First-principles data

GGA-PBEsol predicts that YSc2N3 [C2/m] has an a of 5.656 Å, a b of 9.777 Å and a c of 3.250 Å.